Computed values

[HSE] KNa2P (#225), (110) slab, 12.7-Å-thick slab: calculated bandgap energy = 0.93 eV
[GGA-PBEsol] CsSnFBr2 (#11), (010) slab, 10.9-Å-thick slab: calculated bandgap energy = 2.46 eV
[HISS] NbW (#227), (111) slab, 7.4-Å-thick slab: calculated bandgap energy = 0.00 eV
[HSE06+D3(BJ)] InAl3Ga2Se5S (#8): calculated bandgap energy = 1.92 eV
[HLE16] Rb2InBiBr6 (R3): calculated bandgap energy = 2.44 eV
[rev-vdW-DF2] NbBSe (#166): calculated bandgap energy = 0.00 eV
[r²SCAN] MnFeCo4Ni8 (#8): calculated bandgap energy = 0.00 eV
[rev-vdW-DF2] TiCl2I (#63) (remark: doubtful: the cell's symmetry or starting geometry may have kept it from a lower structure): calculated bandgap energy = 0.00 eV
[HSE] Pd4NiAl5 (P4/mmm): calculated bandgap energy = 0.00 eV
[TM] Hf6Ga2N (#164): calculated bandgap energy = 0.00 eV
[HSE] BaPbMgF6 (#63): calculated bandgap energy = 6.58 eV
[PBEsol+DMFT] Mn8Si (I4/mmm), (110) surface, 10.4 Å film: calculated bandgap energy = 0.00 eV
[HSE] ZrTa2Al4 (I4/mmm), (101) surface, 4.2 Å film: calculated bandgap energy = 0.00 eV
[r²SCAN] HfAg, (001) film, thickness ~13 Å, Ta replacing the outermost Hf atoms: calculated bandgap energy = 0.00 eV
[HSE] ZrAgSn2 (#123): calculated bandgap energy = 0.00 eV
[HISS] La6GaSb2, (10-10) film, ~15 Å thick, indexed on the ordered crystal's axes, outermost La replaced by Lu: calculated bandgap energy = 0.00 eV
[EV93] Mn5CoNi4 (#83): calculated bandgap energy = 0.00 eV
[r²SCAN] LaPtAlSi2 (#107): calculated bandgap energy = 0.00 eV
[HSE] Cd5SSe4 (#119), (100) slab, 8.5-Å-thick slab: calculated bandgap energy = 2.26 eV
[WC] Sc2ZnGa (#225): calculated bandgap energy = 0.00 eV
[HSE] hexagonal VB2, (10-11) slab, 3.9-Å-thick slab: calculated bandgap energy = 0.00 eV; vs experiment: bulk VB2 (P6/mmm): band gap 0 eV (a metal, no gap)
[HSEsol] Pd4AuCu (#123): calculated bandgap energy = 0.00 eV
[TPSS] Mg4Zn2Cd2TeSSe6 (#8): calculated bandgap energy = 1.33 eV
[r²SCAN] ZrTi3C2S2 (#156), (11-20) slab, 4.8-Å-thick slab: calculated bandgap energy = 0.00 eV